Computed values

Task: estimate the transition-state theory on r²SCAN+rVV10 result for an isolated S adatom on Al(111) (remark: this method missed its lab check on barriers).
Answer: rate per path of hopping in the easiest direction (25 °C) 8600 s⁻¹, rate per path of hopping in the easiest direction (100 °C) 500000 s⁻¹, rate per path of hopping in the easiest direction (250 °C) 5.1e+07 s⁻¹ and rate per path of hopping in the easiest direction (400 °C) 6.6e+08 s⁻¹

Q: What does HISS give for a Si_{N}-H_{i} pair in beta-trisilicon tetranitride (N site surrounded by 3 Si atoms averaging 1.74 Å away, m_tot(q = 0) = 0 μB, m_tot(q = -1) = 1 μB) (remark: one charge is never the lowest (negative U); one vibration describes it poorly; such barriers missed their lab check, and real ones can be far lower)?
A: The classical capture barrier from the configuration-coordinate curves (electron capture at charge 0) is 0.03 eV and the Marcus capture barrier (electron capture at charge 0) is 0.05 eV.

Q: What does rev-vdW-DF2 give for the reaction CO* → C* + O* on Al/Cu-terminated η2-CuAl(001) (axes b < c < a) (remark: this method missed its lab check; the surface itself rearranges)?
A: The activation barrier from the adsorbed reactant is 0.89 eV and the energy of the transition state relative to the gas-phase reactant is 0.13 eV.

Task: estimate the r²SCAN with HSE06 band edges result for Co_{i} in bixbyite dysprosium(III) oxide (remark: a lower state may be missing; a further charge may be stable).
Answer: lowest stable charge -1 e

Q: What does rev-vdW-DF2 give for Pt(111) with adsorbed NH2N?
A: The shortest bond from adsorbate N to surface Pt is 2.02 Å, the N-N bond length within the adsorbate is 1.36 Å and the N-H bond length within the adsorbate is 1.02 Å.

Q: What does r²SCAN ΔSCF on r²SCAN+rVV10 geometries give for an N atom (bonded to 2 C and Si) of intact adsorbed SiH2(NMe2)2 on am-HfO2 with a surface OH concentration of 6.7 per nm² (areal coverage of 0.84 per square nanometer) (remark: its lab check passed, but had no case like this; one small patch, and a learned potential made the glass)?
A: The core-level N 1s binding energy (from the vacuum level of the adsorbate-free surface, calibrated to one measured line) is 403.37 eV.

Q: What does DFT (PBEsol) give for the band of the antisymmetric Si-O stretch of O bonded to two Si (one mode per cell) at the reacting site before the step O-SiMe3* + AlCl3 → O-AlCl2* + SiMe3Cl (earlier: SiMe3(NMe2) binds at O-H and loses NMe2 as HNMe2) on Q³ α-cristobalite SiO2(101) surface (4.9 SiOH nm⁻²) (simulation cell of 1.6 nm²) (remark: not checked against measurements)?
A: The infrared intensity (per cell, field normal to the surface) is 400 km/mol.

Q: What does LAK on r²SCAN geometries give for a Zn atom (bonded to 5 O; to 4 O without the defect; 2.55 Å from the defect) at interstitial H (charge +1; as a hydroxyl; nearest metals Ga at 2.4 Å, Zn at 2.5 Å, Zn at 2.5 Å, Ga at 2.6 Å and Ga at 2.8 Å) in amorphous Ga-Zn oxide (Ga:Zn = 5:1) (remark: such values missed their lab check; a learned potential made the glass)?
A: The quadrupole coupling C_Q of ⁶⁷Zn is -25.8 MHz.

Q: What does DFT (r2SCAN) give for an O atom (bonded to 1 In and 3 Ga; 3.84 Å from the defect) at an O vacancy (charge +2; the missing O was bonded to 3 Ga; nearest metals Ga at 2.1 Å, Ga at 2.5 Å, Ga at 2.8 Å, Ga at 3.1 Å and Ga at 3.2 Å) in amorphous In-Ga oxide (In:Ga = 1:5) (remark: such values missed their lab check; a learned potential made the glass)?
A: The quadrupole coupling C_Q of ¹⁷O is 1.63 MHz and the field-gradient asymmetry η is 0.88.

Task: estimate the DFT (r2SCAN) result for an O atom (bonded to 1 In, 1 Ga and 1 Zn; to 1 In, 1 Ga and 2 Zn without the defect; 3.44 Å from the defect) at interstitial H (charge -1; as H on metal; nearest metals Zn at 1.6 Å, In at 2.4 Å, Ga at 2.9 Å, In at 3.0 Å and In at 3.0 Å) in amorphous In-Ga-Zn oxide (In:Ga:Zn = 4:1:1) (remark: such values missed their lab check; a learned potential made the glass; usually not the lowest form at this charge).
Answer: quadrupole coupling C_Q of ¹⁷O 4.07 MHz and field-gradient asymmetry η 0.41

Task: estimate the B3LYP-D4/C-PCM result for the second transition state in the aqueous cleavage of the Si-N bond of SiF2-NH in the ring SiF2NH(SiH2NH)3 (a cluster model of silicon nitride) by water (3 further explicit waters, in pure water, associative path; at this point: H transfer).
Answer: Si-N distance (bond to the leaving group) 1.729 Å and magnitude of the imaginary frequency 442 cm-1

Task: estimate the HSE06 on r²SCAN+rVV10 geometries result for Al-Mo co-doped Pbcn HfO2 (12.5 cat.% Al, 6.25 cat.% Mo) (fully relaxed Hf26Al4Mo2O64 supercell, one special quasi-random structure) (remark: not checked against measurements).
Answer: energy relative to the polar Pca21 phase -65.6 meV per formula unit

Task: estimate the binary-encounter-Bethe (BEB) theory on G0W0 levels//ωB97X-D3(BJ) result for gaseous Mg(NEtMe)2 (name: bis(ethylmethylamido)magnesium) (remark: not checked against measurements).
Answer: electron-impact ionization rate coefficient (Maxwellian electrons, kT = 2 eV) 1.4e-15 m³/s, electron-impact ionization rate coefficient (Maxwellian electrons, kT = 3 eV) 8.1e-15 m³/s, electron-impact ionization rate coefficient (Maxwellian electrons, kT = 5 eV) 4.3e-14 m³/s and electron-impact ionization rate coefficient (Maxwellian electrons, kT = 10 eV) 2e-13 m³/s

Task: estimate the r²SCAN+rVV10//rev-vdW-DF2 result for HI* → H* + I* on O-precovered Ru(0001) (11.8 O/nm²) (A = 1.02 nm²) (remark: the same calculation in rev-vdW-DF2 missed its lab check on clean surfaces' barriers; the saddle is mainly another motion than the bond's breaking).
Answer: activation barrier from the adsorbed reactant 0.24 eV and reverse activation barrier from the separately adsorbed products 1.23 eV

Task: estimate the TASK on r²SCAN geometries result for 4H-SiC (P63mc) with Mg on 2.78% of the Si sites (1.3×10²¹ cm⁻³) (periodic array of neutral dopants, site beside 4 C (quasi-cubic), at the undoped r2SCAN lattice, site symmetry 3m, no spin-orbit coupling) (remark: not checked against measurements; another form is close in energy, and other methods may prefer it).
Answer: shift of the conduction band edge on doping (aligned at the host's cores) 0.067 eV, spectral weight kept by the conduction band edge 98 %, share of the conduction band edge on Mg 0.5 % and spin splitting of the conduction band edge (minority minus majority) 0.006 eV

Task: estimate the hybrid DFT (HSE06) result for a Ga_{Hf}-N_{O} pair in HfZrO4 (hafnium zirconate) (Pc) (polar orthorhombic phase, Hf and Zr in alternate (001) planes, charge +3, spin 1/2, on the O site with 1 Hf and 2 Zr at a mean 2.11 Å, about C1 symmetry, nucleus: O with 1 N at 1.35 Å, 1 Hf at 2.16 Å and 1 Zr at 2.36 Å, 1.35 Å from the atom with the most spin).
Answer: principal ¹⁷O hyperfine value (smallest in size) 10.2 MHz, principal ¹⁷O hyperfine value (middle in size) 12.8 MHz, principal ¹⁷O hyperfine value (largest in size) -52.3 MHz and core-polarization part of the isotropic ¹⁷O hyperfine coupling 15.3 MHz